First-principles data

Task: estimate the ωB97M-V//ωB97X-D3(BJ) result for the gas-phase dissociative ionization e⁻ + allyl → CH2=C=CH2 + H⁺ + 2 e⁻ (parent molecule: allyl radical) (remark: not checked against measurements).
Answer: thermochemical threshold energy at 0 K 15.83 eV

Task: estimate the hybrid DFT (HSE06) result for a defect pair of a hydrogen interstitial defect and a hydrogen interstitial defect in zinc blende Si0.5Ge0.5 (space group F-43m, No. 216) (atomically ordered alloy, global-minimum geometry for each charge state q) (remark: not checked against measurements).
Answer: relaxation volume (charge 0) 5.1 Å³, slope of the formation energy with tensile biaxial strain in the (001) plane (charge 0, minimum over orientations) -38 meV/%, slope of the formation energy with tensile biaxial strain in the (001) plane (charge 0, maximum over orientations) -33 meV/%, slope of the formation energy with tensile strain under uniaxial stress along [110] (charge 0, minimum over orientations) -18 meV/% and slope of the formation energy with tensile strain under uniaxial stress along [110] (charge 0, maximum over orientations) -16 meV/%

Q: What does r2SCAN ΔSCF give for an N atom (bonded to 5 Ti at 2.03 to 2.22 Å; in the electrode's outer plane) in a stack of TiN(001)/m-HfO2(010)/TiN(001) stack with 3.7 extra O atoms per nm² (remark: atoms' shifts narrowly missed their lab check; one small model of the interface)?
A: The core-level N 1s binding energy (from the Fermi level, calibrated to one measured line) is 396.52 eV and the core-level N 1s binding-energy shift (relative to the mean line inside the electrode) is -0.64 eV.

Task: estimate the r2SCAN+rVV10//rev-vdW-DF2 result for cyclo[C(CH2CH3)CH2CH2CH2CH]* → cyclo[C(CH2CH3)CH2CH2CHCH]* + H* on Ir(111) (remark: not checked against measurements).
Answer: reaction energy (each species adsorbed separately) -0.46 eV

Q: What does hybrid DFT (HSE06) give for a defect pair of a chlorine interstitial defect and sulfur on a lattice site in diamond cubic Si (charge 0, spin 1/2, about Cs symmetry, nucleus: Cl with 1 Si at 2.09 Å, part of the defect, 2.76 Å from the atom with the most spin)?
A: The quadrupole coupling eQVzz/h of ³⁵Cl is -37.6 MHz, the field-gradient asymmetry η is 0.05, the net spin on the atom (in its Voronoi cell) is 0.028 electrons, the net s spin on the atom (in its PAW sphere) is 0.009 electrons, the net p spin on the atom (in its PAW sphere) is -0.006 electrons and the net d spin on the atom (in its PAW sphere) is 0.007 electrons.

Q: What does r2SCAN + Boltzmann transport with a constant mean free path give for ZrIrSn (space group P-62c, No. 190) (r2SCAN lattice parameters and atomic positions) (remark: this method missed its lab check; so anisotropic that a polycrystal's value can lie far from the mean)?
A: The ordinary weak-field Hall coefficient at 295 K (negative if electron-like) (field along a) is -9.94 ×10⁻¹⁰ m³/C, the ordinary weak-field Hall coefficient at 295 K (negative if electron-like) (field along c) is -18.1 ×10⁻¹⁰ m³/C and the ordinary weak-field Hall coefficient at 295 K (negative if electron-like) (averaged over directions) is -12.7 ×10⁻¹⁰ m³/C.

Task: estimate the RPBE//rev-vdW-DF2 result for the elementary step CHCHCHCHCCHC* + O* → CHCCHCHCCHC* + OH* on Ru(10-11) (remark: not checked against measurements).
Answer: reaction energy (each species adsorbed separately) 0.23 eV

Q: What does ωB97X-D3(BJ) give for the reactant complex of the gas-phase abstraction Pt(MeCp)(CH3)3 + Cl → Pt(cyclo[C(CH2)CHCHCHCH])(CH3)3 + HCl (multiplicity = 2)?
A: The C-H distance (bond that the reaction breaks) is 1.11 Å, the C-H Mayer bond order (bond that the reaction breaks) is 0.93, the Cl-H distance (bond that the reaction forms) is 2.98 Å and the Cl-H Mayer bond order (bond that the reaction forms) is 0.00.

Q: What does r2SCAN on r2SCAN+rVV10 geometries give for a surface N atom (bonded to H and 5 Ti; level with the adsorbate-free surface's top heavy atom) beside reacted CF3COOH (split into C2F3O2 (on Ti) and H (on N)) on bare TiN(100) surface (surface coverage 0.86 nm⁻²) (remark: other products may be lower)?
A: The Bader charge of N (ground state) is -1.70 e and the Bader charge of N (with the core hole, counting its charge) is -1.47 e.

Task: estimate the HSE06 (partly with r2SCAN force constants) + T-matrix and Boltzmann transport result for an oxygen-for-nitrogen substitution in wurtzite AlN (space group P6_3mc, No. 186) (defects of charge +1 at 1 × 10²⁰ cm⁻³, no scattering by free electrons or holes) (remark: the same calculation in r2SCAN missed its lab check on dopants that give free carriers).
Answer: mean phonon-defect scattering rate from the mass change alone (2 THz) 0.00062 ns⁻¹, mean phonon-defect scattering rate from the mass change alone (3 THz) 0.0031 ns⁻¹, mean phonon-defect scattering rate from the mass change alone (4 THz) 0.010 ns⁻¹, mean phonon-defect scattering rate from the mass change alone (6 THz) 0.059 ns⁻¹, mean phonon-defect scattering rate from the mass change alone (8 THz) 0.27 ns⁻¹ and mean phonon-defect scattering rate from the mass change alone (12 THz) 0.16 ns⁻¹

Task: estimate the transition-state theory on CCSD(T)//PBE0-D3(BJ) result for the gas-phase reaction Ti(iBu)(NMe2)3 → TiH(NMe2)3 + Me2C=CH2 (remark: not checked against measurements).
Answer: log10 of the high-pressure rate constant in s⁻¹ (200 °C) -2.4, log10 of the high-pressure rate constant in s⁻¹ (300 °C) 0.3 and log10 of the high-pressure rate constant in s⁻¹ (400 °C) 2.2

Q: What does HSE06 on r2SCAN geometries give for an In atom (with a share of the trapped electrons; neighbours O at 2.18, 2.19, 2.22, 2.23 and 2.37 Å; nearest metal In at 2.79 Å; 2.87 Å from the defect) at interstitial H (charge -1; as a hydroxyl; nearest metals Zn at 2.4 Å, Zn at 2.5 Å, In at 2.8 Å, In at 2.9 Å and In at 2.9 Å) in a-In–Ga–Zn–O with cation ratio In:Ga:Zn = 2:2:1 (remark: such values missed their lab check, which had only other elements; a learned potential made the glass; metals trap two of the electrons, and in HSE06 such forms are almost never as stable as charge +1; includes a lasting rearrangement of the glass)?
A: The quadrupole coupling C_Q of ¹¹⁵In is -188 MHz and the field-gradient asymmetry η is 0.61.

Q: What does RPBE on r2SCAN+rVV10 geometries give for a shorted capacitor of wurtzite Al0.75Sc0.25N (0001) between Ta-ended TaN(111) electrodes (8 cation planes thick, ordered alloy with zigzag chains of the rarer cation, rock-salt TaN strained to fit the film, abrupt single-domain model) (remark: not checked against measurements; an electrode reconstructed)?
A: The out-of-plane electric field in the film (negative if it opposes the polarization) is 1.3 MV/cm.

Task: estimate the optB88-vdW//rev-vdW-DF2 result for the reaction CH3C* → CH2C* + H* on Ni(111) (remark: the same calculation in rev-vdW-DF2 missed its lab check).
Answer: activation barrier from the adsorbed reactant 0.99 eV

Q: What does ωB97M-V/SMD//B3LYP-D4 give for the cleavage of the Si–Si bond in the Si cluster model SiH2F-SiH3 by HF in water (associative attack at 1 molar etchant, with 3 more water molecules included explicitly) (remark: this method missed its lab check)?
A: The Gibbs energy of the reactant complex relative to the separated reactants (25 °C) is 24.4 kJ/mol, the Gibbs energy of the first transition state relative to the separated reactants (Si-F forms, 25 °C) is 29.0 kJ/mol, the Gibbs energy of the intermediate relative to the separated reactants (adduct, 25 °C) is 28.6 kJ/mol, the Gibbs energy of the second transition state relative to the separated reactants (Si-Si breaks and H transfer, 25 °C) is 83.7 kJ/mol and the Gibbs energy of the product complex relative to the separated reactants (25 °C) is -103.2 kJ/mol.

Q: What does r2SCAN-D4//ωB97X-D3(BJ) give for the gas-phase ion-pair dissociation e⁻ + SnClI2 → SnClI⁺ + I⁻ + e⁻ (remark: not checked against measurements)?
A: The thermochemical threshold energy at 0 K is 7.19 eV.

Task: estimate the PBEsol on r2SCAN+rVV10 geometries result for a free-standing (010) film of 6 cation layers cut from monoclinic (P21/c) ZrO2 (with 1 × (O added as a peroxide) on each face per 27 Å² cell) (remark: not checked against measurements).
Answer: surface energy (mean of both faces, relative to the crystal and free O2 at 0 K) 1.19 J/m2, energy relative to the bulk monoclinic (P21/c) phase and free O2 at 0 K 332.1 meV per cation, energy change from the bare film (per O added as a peroxide, taking up O2, negative if favorable) -0.234 eV and magnitude of the difference between its faces' vacuum levels 0.00 eV

Task: estimate the DFT (r2SCAN) result for an In atom (bonded to 5 O and 1 H; to 5 O without the defect; 2.00 Å from the defect) at an O vacancy holding one H (charge +1; as H on metal; the missing O was bonded to 4 In; nearest metals In at 2.2 Å, In at 2.3 Å, In at 2.5 Å, In at 2.7 Å and Zn at 2.9 Å) in amorphous In-Zn oxide (In:Zn = 5:1) (remark: such values missed their lab check, which had only other elements; a learned potential made the glass).
Answer: quadrupole coupling C_Q of ¹¹⁵In -61 MHz and field-gradient asymmetry η 0.88

Task: estimate the r2SCAN+rVV10 result for the reaction O-H* + HfCp2Cl2 → O-Hf(C5H5)Cl2* + CpH (HfCp2Cl2 = dichlorobis(cyclopentadienyl)hafnium) at a full inhibitor layer of (dimethylamino)trimethylsilane (bound by SiMe3(NMe2) + H* → SiC3H9* + C2H7N; 2.8 per nm²) on amorphous SiO2 with 4.1 OH per nm² (1.45 nm² cell) (remark: not checked against measurements; a higher saddle may lie on the way; a spectator ligand has slipped on or left its metal; one patch of a glass that a learned potential made; the slab has a lower form).
Answer: transition-state energy (relative to the separated reactants) 3.33 eV, activation barrier (from the adsorbed state) 3.96 eV and shift of the transition-state energy by the inhibitor (inhibited less uninhibited surface, each at its best site) 3.26 eV

Task: estimate the ωB97M-V//ωB97X-D3(BJ) result for the gas-phase dissociation [(ZnF2)2]⁻ (rearranged) → ZnF2⁻ + ZnF2 (remark: not checked against measurements).
Answer: dissociation energy at 0 K 2.32 eV

Q: What does DFT-LDA give for KTaO3 in its perovskite form (epitaxial (001) film, -1% in-plane biaxial strain, P4mm symmetry, axes a_pc ≤ b_pc) (remark: not checked against measurements; functionals disagree on how polar it is; the cell is polar, so this may be a frozen ferroelectric's response; the soft mode is very sensitive to the pseudopotentials)?
A: The ionic polarization from formal charges is 4.3 μC/cm².

Q: What does PBEsol ΔSCF on r2SCAN geometries give for a mercury-for-gallium substitution in InGaZnO4 (space group P2/m, No. 10) (Ga and Zn ordered in rows, charge -1, atom: O with 1 Ga at 1.83 Å, 2 Zn at 1.92 to 2.12 Å and 1 Hg at 2.27 Å, 2.3 Å from the defect) (remark: such values missed their lab check)?
A: The core-level O 1s binding-energy shift (relative to the same site in the perfect crystal) is -0.92 eV and the core-level O 1s binding-energy shift (relative to the mean over O's sites in the perfect crystal) is -0.66 eV.

Task: estimate the r2SCAN-D4//ωB97X-D3(BJ) result for gaseous SnCl2(py) (name: dichloro(pyridine)tin) (remark: not checked against measurements).
Answer: vertical ionization energy 8.54 eV, adiabatic ionization energy 8.06 eV, vertical electron affinity 0.63 eV, adiabatic electron affinity 1.14 eV and anion vertical detachment energy 1.44 eV

Task: estimate the PBEsol + Boltzmann transport with a constant mean free path result for Lu3TlC (space group Pm-3m) (r2SCAN structure) (remark: the same calculation in r2SCAN missed its lab check; its Fermi surface is small, so slight doping could change this greatly).
Answer: apparent carrier density from the size of the mean Hall coefficient at 295 K 0.0397 ×10²² cm⁻³ and Hall mobility at 295 K per nm of mean free path 7.31 cm²/(V s)

Task: estimate the rev-vdW-DF2 result for the reaction Mo(NH3)Br2* → Mo(NH3)Br* + Br* on Mo/N-terminated β-Mo2N(001) (remark: this method puts whole depositions too far uphill).
Answer: reaction energy (each species adsorbed separately) 0.09 eV

Task: estimate the PBEsol on rescaled r2SCAN geometries result for Br bound to a monovacancy in Rh (space group Fm-3m, No. 225) (vacancy creation plus Br insertion from a Br2 gas reservoir, Br–Rh coordination number 12) (remark: not checked against measurements).
Answer: solution energy (without zero-point energy) 2.80 eV and solution energy (with zero-point energy from r2SCAN) 2.80 eV

Q: What does rev-vdW-DF2 give for an ordered monolayer of the silanetriol C6H8O3Si (O-H* + R-Si(OH)3 → O-Si(OH)2R* + H2O, R = phenyl) on β-Si3N4(0001) with 6.0 OH and 6.0 NH per nm² (4 molecules per nm², 2 per cell) (remark: the silanes aren't cross-linked)?
A: The mean number of bonds to the surface is 1 per molecule and the mean bond length from the molecule's Si to the surface's O is 1.62 Å.

Q: What does PBE0-D3(BJ)//ωB97X-D3(BJ) give for the gas-phase protolysis TaCl5 + (CH3)2NNH2 → Ta(CH3N(CH3)NH)Cl4 + HCl (remark: the same calculation in ωB97M-V missed its lab check on transition metals' reaction enthalpies)?
A: The reaction enthalpy at 298 K is -25.9 kJ/mol.

Task: estimate the PBE0-D3(BJ)/SMD//B3LYP-D4 result for the reaction of the OH⁻ anion with Si(OH)3–OSi(OH)3 (model compound for SiO2) that cleaves the Si–O linkage in water (associative attack at 1 molar etchant, with 4 more water molecules included explicitly) (remark: this method missed its lab check).
Answer: Gibbs energy barrier at 25 °C (largest rise from the reactants or any minimum reached first) 66.3 kJ/mol and log10 of the Eyring rate per bond in s⁻¹ (25 °C, 1 mol/L of etchant) 1.2

Q: What does PBE0-D3(BJ)/SMD//B3LYP-D4 give for the aqueous cleavage of the Ge-N bond of Ge(OH)3-NHGe(OH)3 (a cluster model of the oxidised surface of a nitride of Ge) by F⁻ (3 further explicit waters, etchant at 1 mol/L, associative path) (remark: this method missed its lab check; in ωB97M-V/SMD it lies below a neighboring minimum, so is no barrier from that side)?
A: The Gibbs energy of the third transition state relative to the separated reactants (H transfer, 25 °C) is 19.3 kJ/mol.

Q: What does ωB97M-V/SMD//B3LYP-D4 give for the second transition state in the aqueous oxidation of the Si-H bond of Si(OH)2F-H by H2O2 (3 further explicit waters, etchant at 1 mol/L, multistep oxidation; at this point: H-O forms, Si-H breaks, O-O breaks and 2 H transfers)?
A: The Si-H Wiberg bond order (bond to the leaving group) is 0.61, the intrinsic atomic orbital charge on the central Si is 1.74 e and the intrinsic atomic orbital charge on the leaving H is -0.17 e.

Q: What does ωB97M-V//r2SCAN+rVV10 give for PH3 on the clean wurtzite ZnO(10-10) surface (associative (non-dissociative) adsorption at 0.75 nm⁻²) (remark: not checked against measurements)?
A: The adsorption energy (negative if bound) is -0.96 eV.